Simulation summary

compound  functional  remark  rate per path of descending the step by exchange (25 °C) [s⁻¹]  rate per path of descending the step by exchange (100 °C) [s⁻¹]  rate per path of descending the step by exchange (250 °C) [s⁻¹]  rate per path of descending the step by exchange (400 °C) [s⁻¹]
Pd monomer at a close-packed step on Rh(100)  transition-state theory on r2SCAN+rVV10 with PBEsol's prefactor  this method missed its lab check on barriers; the program warned about an electronic state; the slab's magnetism may be an artefact; the prefactor is assumed, and may be tenfold off  2.3e-10  6.5e-06  0.75  480